compound; space group; system; functional; remark; work function [eV]
Zr3GaO(100) surface; Cmcm, No. 63; 6.9 Å film; HISS; -; 3.02
MgZrNi2(010) surface; Amm2, No. 38; 5.0 Å film; PBEsol; -; 3.98
Ti4AgZn(110) surface; P4/mmm, No. 123; 8.3 Å film; r²SCAN; -; 4.21
BaMg2AgSi(100) surface; I4mm, No. 107; 6.8 Å film; LDA; -; 3.61
La2Rh2In(100) surface; P4/mbm, No. 127; 3.8 Å film; r2SCAN+SOC; doubtful; 2.36
La4YSe5(110) surface; I4/mmm, No. 139; 8.9 Å film; LDA; -; 2.70
BaSrPt2Ga2(11-20) surface; P-3m1, No. 164; 6.5 Å film; r2SCAN+SOC; -; 2.96
In5Sn6(110) surface; C2/m, No. 12; 10.8 Å film; PBEsol; doubtful: the cells may differ in a second way, such as a distortion that only some of them made, so their differences needn't come from the stated change; 4.07
NbRhPt3(001) surface; Cmcm, No. 63; 7.7 Å film; HSE06; -; 4.93
Pt2Pd5(001) surface; C2/m, No. 12; 12.2 Å film; r²SCAN; -; 4.84
Ni2AgSi(110) surface; P4/mmm, No. 123; 9.7 Å film; SCAN+rVV10; -; 4.71
ScPd7Ga2(100) surface; I4/mmm, No. 139; 8.0 Å film; vdW-DF; -; 4.30